First-principles data

Crystal & Space group & Theory & Maximum site-projected spin moment [Bohr magnetons] \\
\hline
CrFeSb8 & C2/c & PBE & 2.760 \\